First-principles data

BaYAgSSe2 (space group Cmcm), neutral antisite Y on the Ba sublattice, 36-atom cell, from the pure elements | HSE06 hybrid DFT (remark: doubtful: it includes the strain energy of another functional's geometry) | formation energy 2.43 eV
Ti5Al2N3 (space group R-3m), neutral antisite Al on the Ti sublattice (site 2 of 3), 40-atom cell, from the pure elements | r2SCAN meta-GGA | formation energy 2.05 eV
Ga4AlP4As (space group I-4), neutral F at an interstitial site, 30-atom cell, from the pure elements | DFT (PBEsol) | formation energy -1.20 eV
CsRbHgSn (space group Amm2), neutral Hg interstitial, 32-atom cell, from the pure elements | MACE-MPA-0 (machine-learned potential) | formation energy 0.23 eV
Sr2Pt3GaSi4 (space group P-4m2), neutral antisite Ga on the Si sublattice (site 3 of 3), 30-atom cell, from the pure elements | TM (remark: doubtful: it includes the strain energy of another functional's geometry) | formation energy 0.03 eV
Hf5Se4 (space group I4/m), neutral Se vacancy, 27-atom cell, Hf-rich | r2SCAN meta-GGA | formation energy 1.75 eV
MgScPt (space group Pnma), neutral antisite Sc on the Mg sublattice, 24-atom cell, from the pure elements | PET-OMAD-S (machine-learned potential) | formation energy -0.20 eV
Sn2GeSi (space group P-3m1), neutral Ge-site vacancy, 32-atom cell, from the pure elements | DFT (PBEsol) | formation energy -0.15 eV